First-principles data

Within HSE06 on r2SCAN+rVV10 geometries, a parallel GaSe-type AlSe/PtSe2 heterobilayer (AlSe on top) in AbC/AbbA stacking (sites lettered from the bottom, anions in capitals, strained to a common lattice) (remark: not checked against measurements) is found to have a calculated bandgap of 1.84 eV.
Within HSE06 on r2SCAN+rVV10 geometries, AlN (wurtzite), Ca content 8.33% and Zr content 8.33% of cation sites ((0001) film at +3% biaxial strain, one quasi-random Al40Ca4Zr4N48 cell, lowest unconstrained path found for polarization reversal in 48 formula units) is found to have a calculated bandgap (at the transition state) of 3.46 eV.
GaN (wurtzite), Mg content 25% and Sn content 25% of cation sites (stress-free, one quasi-random Ga24Mg12Sn12N48 cell) was studied in HSE06 on r2SCAN+rVV10 geometries (remark: this method missed its lab check), where its calculated bandgap (counting any defect levels) equals 1.64 eV.
wurtzite Al0.75Sc0.25N:Zr with 6.25% cation-site substitution and 2.08% of cation sites vacant for charge compensation ((0001) film at -3% biaxial strain, one quasi-random Al32Sc12Zr3N48 cell, lowest unconstrained path found for polarization reversal in 48 formula units) was studied in HSE06 on r2SCAN+rVV10 geometries, where its calculated bandgap (at the transition state) equals 3.56 eV.
ZrO2:La (Pca2₁, 12.5% cation-site substitution, 3.12% of O sites vacant for charge balance) (clamped to the polar phase's (001) plane at 0% biaxial strain, in its own lowest orientation, one quasi-random Zr28La4O62 cell) was studied in HSE06 on r2SCAN+rVV10 geometries (remark: not checked against measurements; the best-oriented polar phase is strongly distorted), where its calculated bandgap (counting any defect levels) equals 5.16 eV.
Within HSE06 on r2SCAN+rVV10 geometries, cubic rocksalt (B1) GaN with zinc and germanium substituting 8.33% and 8.33% of the cations, respectively (stress-free, one quasi-random Ga40Zn4Ge4N48 cell) (remark: this method missed its lab check) is found to have a calculated bandgap (counting any defect levels) of 1.64 eV.
Within HSE06 on r2SCAN+rVV10 geometries, polar orthorhombic (Pca21) Hf0.5Zr0.5O2 with Ce on 12.5% of the cation sites ((001) film at -2% biaxial strain, one quasi-random Hf14Zr14Ce4O64 cell, lowest unconstrained path found for polarization reversal in 32 formula units) is found to have a calculated bandgap (at the transition state) of 4.03 eV.
rutile-phase TiO2 containing 1 La in place of Ti and 1 Cl in place of O per 16 formula units (lowest arrangement found, stress-free, space group Cm) was studied in r2SCAN+rVV10 (remark: not checked against measurements; the rutile cell can't hold a distortion that may lower it; its symmetry isn't settled), where its calculated bandgap equals 2.52 eV.
Within HSE06 on r2SCAN+rVV10 geometries, an SnS-type monolayer of Si2STe (Si and S above, Si and Te below) (relaxed from a polar start) (remark: not checked against measurements; another form is lower than the polar one) is found to have a calculated bandgap of 1.27 eV.
rocksalt-structured ZnO with substitutional Y (4.17% of cation sites) and charge-compensating cation vacancies (2.08% of cation sites) (stress-free, one quasi-random Zn45Y2O48 cell) was studied in HSE06 on r2SCAN+rVV10 geometries (remark: this method missed its lab check), where its calculated bandgap (counting any defect levels) equals 2.83 eV.
Pca2_1 ZrO2:Sr with 3.12% Sr on the cation sublattice and 1.56% compensating plus 1.56% uncompensated V_O on the O sublattice (stress-free, one quasi-random Zr31SrO62 cell) was studied in r2SCAN+rVV10 (remark: not checked against measurements), where its calculated bandgap (counting any defect levels) equals 1.69 eV.
ZrO2:La (Pca2₁, 6.25% cation-site substitution, 1.56% of O sites vacant for charge balance) (clamped to the polar phase's (111) plane at 0% biaxial strain, in its own lowest orientation, one quasi-random Zr30La2O63 cell) was studied in r2SCAN+rVV10 (remark: not checked against measurements), where its calculated bandgap (counting any defect levels) equals 3.84 eV.
Within LDA, polar orthorhombic (Pca21) HfO2 with Be on 3.12% of the cation sites and compensating vacancies on 1.56% of the O sites (clamped to the polar phase's (111) plane at -2% biaxial strain, in its own lowest orientation, one quasi-random Hf31BeO63 cell) (remark: not checked against measurements) is found to have a calculated bandgap (counting any defect levels) of 3.66 eV.
Within rev-vdW-DF2, few-layer MoSe2 (N = 5) with AbA BcB CaC BcB CaC stacking (sites lettered from the bottom, anions in capitals) (remark: not checked against measurements) is found to have a calculated bandgap of 0.91 eV.
polar orthorhombic (Pca21) HfO2 with Ti on 6.25% of the cation sites ((111) film at -2% biaxial strain, one quasi-random Hf30Ti2O64 cell, uniform polarization reversal with oxygen crossing the cation planes, through Pbcm) was studied in HSE06 on r2SCAN+rVV10 geometries, where its calculated bandgap (at the transition state) equals 4.79 eV.
Al- and Nb-codoped o-HfO2 (Pca2₁), Al at 6.25% and Nb at 6.25% of the cation sublattice ((001) film at -2% biaxial strain, one quasi-random Hf28Al2Nb2O64 cell, uniform polarization reversal with oxygen crossing the cation planes, through Pbcm) was studied in HSE06 on r2SCAN+rVV10 geometries, where its calculated bandgap (at the transition state) equals 4.64 eV.